Calculated properties

| Crystal | Symmetry | Case | Functional | Density of electronic states g(E) within roughly 0.4 eV on either side of the Fermi level [states/eV per atom] |
|---|---|---|---|---|
| LaNi₆Cu₆ | C2/m | Au_Ni (12-fold site), 1 in 12 | HSEsol | 0.382 |
| SrPdSn₃ | I4mm | Ba_Sr, 1 in 5 | r2SCAN | 0.312 |
| WB2 | R-3m | Ti substituting for W, 7.14% Ti | LDA | 0.282 |
| Ru₄Ir | R3̄m | Nᵢ⁰, 35-atom cell | PBEsol | 0.919 |